layered lithium cobaltate (R-3m), neutral Li monovacancy, 28-atom cell, from the pure elements by GGA-PBEsol -> formation energy 2.81 eV
HfTaN2 (P-6m2), neutral N interstitial, 36-atom cell, from the pure elements by PET-OMAD-S (machine-learned potential) -> formation energy 3.61 eV
trilithium antimonide (Li3Sb) (Fm-3m), neutral Li monovacancy (next to 8 Li), 32-atom cell, Sb-rich by GGA-PBEsol -> formation energy 0.12 eV
ordered Cd0.5Zn0.5O (Pmn21), neutral Zn monovacancy, 32-atom cell, from the pure elements by r2SCAN+rVV10 (remark: doubtful: it includes the strain energy of another functional's geometry) -> formation energy 6.37 eV
TiMo (Cmmm), neutral Ti-on-Mo antisite defect, 32-atom cell, Ti-rich by GGA-PBEsol -> formation energy -0.02 eV
Nb2WMoSe8 (Pmm2), neutral Nb vacancy (site 2 of 2), 24-atom cell, from the pure elements by LDA (remark: doubtful: it includes the strain energy of another functional's geometry) -> formation energy 4.52 eV
GaAl3As4 (Amm2), neutral As vacancy (next to 4 Al), 32-atom cell, from the pure elements by GGA-PBEsol -> formation energy 3.85 eV
CsSbP2O8 (P-3), neutral P monovacancy, 36-atom cell, from the pure elements by r²SCAN -> formation energy 12.01 eV
BiSb3Te6 (Cm), neutral Bi-on-Te antisite defect (next to 2 Sb), 30-atom cell, from the pure elements by PBE+D3(BJ) -> formation energy 0.11 eV
ordered Hf0.5Zr0.5O2 (P-4m2), neutral Cu interstitial, 24-atom cell, from the pure elements by GGA-PBE (remark: doubtful: it includes the strain energy of another functional's geometry) -> formation energy 6.42 eV
Fe2Co (R32), neutral Fe-on-Co antisite, 24-atom cell, Fe-rich by r²SCAN (remark: doubtful: it includes the strain energy of another functional's geometry) -> formation energy 2.06 eV
hcp Ir (P63/mmc), neutral B interstitial, 36-atom cell, from the pure elements by PET-OMat-S (machine-learned potential) -> formation energy 1.23 eV
PdAuAg2 (Pmm2), neutral Ag monovacancy (next to 6 Ag, 4 Au and 2 Pd), 32-atom cell, from the pure elements by MACE-MPA-0 (machine-learned potential) -> formation energy 0.72 eV
ordered GaSe0.25S0.75 (Imm2), neutral Se monovacancy, 32-atom cell, from the pure elements by PBE+D3 (remark: doubtful: it includes the strain energy of another functional's geometry) -> formation energy 2.62 eV
Al4SiO8 (C2/m), neutral native Al interstitial, 26-atom cell, from the pure elements by GGA-PBE (remark: doubtful: it includes the strain energy of another functional's geometry) -> formation energy 3.65 eV
InGa3GeO8 (P1), neutral O monovacancy (site 2 of 8), 26-atom cell, from the pure elements by SevenNet-l3i5 (machine-learned potential) -> formation energy 4.16 eV